Crystal, Space group, Functional, Remark, net magnetic moment μ [Bohr magnetons per atom]
Au2 Br6 Re1, #87, r²SCAN+rVV10, -, 0.00
F6 Fe2 Mg1, #2, r²SCAN+U, -, 0.44
La1 Sn1, #141, DFT (PBE), -, 0.00
Br3 Cs3 Mo5 S10, #31, r²SCAN+rVV10, -, 0.00
beta-Co(OH)2, -, hybrid DFT (HSE06), -, 0.00
B1 C1 Li1, #194, DFT (r2SCAN), -, 0.00
Co1 Na1 S2, #140, DFT (r2SCAN), -, 0.00
S4 Sn1 Sr2 Tl2, #164, r²SCAN+rVV10, -, 0.00
C3 S2, #64, rev-vdW-DF2, -, 0.00
O4 Rh1 Ta1, #65, DFT (r2SCAN), -, 0.00
Al2 Mg1 N4 Zr1, #82, DFT (r2SCAN), -, 0.00
alpha-LiPrW2O8, -, hybrid DFT (HSE06), 4f moments left out, 0.00
Al3 Cu10 Hf3, #221, DFT (r2SCAN), -, 0.00
Mg1 Pd2 Ti1, #225, DFT (PBE), -, 0.00
andradite (Ca3Fe2Si3O12), -, r²SCAN+U, -, 0.00
Ir1 Na1 O5 Rb2, #42, DFT (r2SCAN), -, 0.00
Ba3 N3 Nb1, #176, DFT (r2SCAN), -, 0.00
C2 Fe1 O6 Rb1, #113, DFT (r2SCAN), the magnetic order is undecided, 0.10
Bi1 Ca2 Ge2, #127, DFT (r2SCAN), -, 0.00
B1 La3 O9 W1, #173, DFT (r2SCAN), -, 0.00
Ti3Sn2O8, R-3m, r²SCAN+rVV10, -, 0.00
ordered Ba0.5Sr0.5Zr0.5Ti0.5O3, #129, hybrid DFT (HSE06), -, 0.00
Br1 Cl2 Cs1 Sr1, #127, r²SCAN+rVV10, -, 0.00
Lu2 O6 Te1, #150, DFT (r2SCAN), -, 0.00